Simulation summary

Calculations on the reaction O-H* + RuCpEt(CO)2 → O-Ru(C5H5)(CO)2* + C2H6 (RuCpEt(CO)2 = dicarbonyl(cyclopentadienyl)(ethyl)ruthenium) at a full inhibitor layer of acetic acid (bound by AcOH + OH* → C2H3O2* + H2O; 3.4 per nm²), less one molecule per cell, on amorphous SiO₂ with 4.1 OH/nm² (1.45 nm² cell) with r2SCAN+rVV10 (remark: one patch of a glass that a learned potential made; the slab has a lower form) yield a TS bond length of the reacting H–C pair of 1.29 Å, a TS bond length of the reacting Ru–O pair of 3.15 Å, a TS bond length of the reacting O–H pair of 1.43 Å and a TS bond length of the reacting Ru–C pair of 2.42 Å.

Calculations on the reaction O-H* + Ru(tmm)(CO)3 → O-Ru(CO)3(tmm·H)* (Ru(tmm)(CO)3 = tricarbonyl(trimethylenemethane)ruthenium) at a full inhibitor layer of 3-hexyne (bound by hexyne + H* → C6H11*; 2.8 per nm²), less one molecule per cell, on Co native oxide surface model: wurtzite CoO(0001), 5.7 OH/nm², all bridging (1.40 nm² cell) with r2SCAN+rVV10 yield a TS bond length of the reacting H–C pair of 1.30 Å, a TS bond length of the reacting Ru–O pair of 2.14 Å, a TS bond length of the reacting O–H pair of 1.36 Å and a TS bond length of the reacting Ru–C pair of 3.20 Å.

Calculations on the reaction O-H* + Hf(MeCp)2Me2 → O-Hf(MeCp)2Me* + CH4 (Hf(MeCp)2Me2 = dimethylbis(methylcyclopentadienyl)hafnium) at a full inhibitor layer of acetylacetone (enol) (bound by Hacac + OH* → C5H7O2* + H2O; 3.3 per nm²), less one molecule per cell, on amorphous HfO₂ with 6.7 OH/nm² (1.19 nm² cell) with r2SCAN+rVV10 (remark: a surface atom is drawn up, over an unknown barrier; an unconfirmed saddle; one patch of a glass that a learned potential made) yield a TS bond length of the reacting H–C pair of 1.42 Å, a TS bond length of the reacting Hf–O pair of 2.28 Å, a TS bond length of the reacting O–H pair of 1.16 Å and a TS bond length of the reacting Hf–C pair of 2.53 Å.